Calculated properties

Compound & Symmetry & Functional & Bulk modulus [GPa] \\
\hline
intermetallic IrCu₂Al₃ & #65 & PET-OMat-S (machine-learned potential) & 148 \\
YTeF & #186 & PET-MAD-S 1.6 (machine-learned potential) & 63 \\
intermetallic Pt₅Sn₂ & #123 & MACE-MPA-0 (machine-learned potential) & 158 \\
intermetallic InAl₂ & #166 & HSE06 hybrid DFT & 45 \\
Al₄GeHfO₁₀ & #38 & SevenNet-0+D3(BJ) (machine-learned potential) & 187 \\
Hf₃TaC₄ (hafnium tantalum carbide) & #65 & HSE06 hybrid DFT & 274 \\
CsIrS₂ (cesium iridium sulfide) & #166 & DFT (PBEsol) & 78 \\
La2CoRh2Ni & C2/m & r2SCAN meta-GGA & 132 \\
AgCuZnSnTe₄ & #82 & DFT (PBEsol) & 50 \\
L12 VNi₃ & #221 & DFT (PBEsol) & 234 \\
SrPtGa₂Si (strontium platinum gallium silicide) & #107 & PET-OMAD-S (machine-learned potential) & 83 \\
Ti₃GaB (titanium gallium boride) & #221 & HSE06 hybrid DFT & 145 \\
V₄C₂AsSe & #187 & DFT (PBEsol) & 210 \\
InGa4Sb2As3 & R3m & PET-OMat-S (machine-learned potential) & 48 \\
CsCu₂BiCl₆ (cesium copper bismuth chloride) & #148 & SevenNet-0 (machine-learned potential) & 13 \\
intermetallic Mo₂RuNi & #25 & DFT (PBEsol) & 282 \\
SnSiO4 & Pnc2 & DFT (PBEsol) & 215 \\
intermetallic Mg₆Cu₂Pd & #164 & MACE-MPA-0 (machine-learned potential) & 55 \\
K2Li2SeTe & P4mm & DFT (PBEsol) & 24 \\
Bi4P2S3 & P-3m1 & rVV10 & 46 \\
CaPtIn5 & P4/mmm & DFT (PBEsol) & 64 \\
Au₃TaS₃Te & #160 & DFT (PBEsol) & 38 \\
intermetallic RhPt₅ & #12 & DFT (PBEsol) & 290 \\
MgAsSe₂Br & #12 & PET-OMat-S (machine-learned potential) & 19 \\
Sc₄S₃O₅ & #8 & DFT (PBEsol) & 42 \\
AgCuBr₆ (silver copper bromide) & #148 & DFT-LDA & 30 \\
InAl₃P₃Sb & #25 & DFT (PBEsol) & 72 \\
intermetallic Sc₂HfAg & #123 & HSE06 hybrid DFT & 78 \\
CsHTe₃ & #4 & DFT (PBEsol) & 7 \\
Sc2Te3 & R-3c & DFT (PBEsol) & 52 \\
In₃Ga₂AlN₆ (indium gallium aluminum nitride) & #25 & DFT (PBEsol) & 161 \\
intermetallic InPdCu₂Sn₈ & #139 & MACE-MPA-0 (machine-learned potential) & 58 \\